- Rh [Fm-3m], brittle cleavage along a (111) sheet of Re solutes occupying Rh lattice sites, Γ_Re = 4.0 nm⁻² (1 per 4 primitive 2D cells), cell charge q = 0, cut between atomic planes spaced by 2.19 Å, post-cleavage state with Re on the geometry-optimized surface: r2SCAN (remark: r2SCAN probably overstates the clean faces' magnetism) QTAIM atomic charge q(Re) 0.47 e, minimum Re-Rh distance 2.555 Å, z(Re) − z(topmost host atom) -0.13 Å
- TiSi₂ [Fddd], Re interstitial migration, lattice parameters a < b < c: r2SCAN Bader charge on Re in the most stable configuration -0.76 e, magnetic moment of Re in the lowest-energy state 0 μ_B, ground-state relaxation volume 19.5 Å3, nearest rhenium-silicon separation in the lowest-energy state 2.45 Å, nearest rhenium-titanium separation in the lowest-energy state 2.53 Å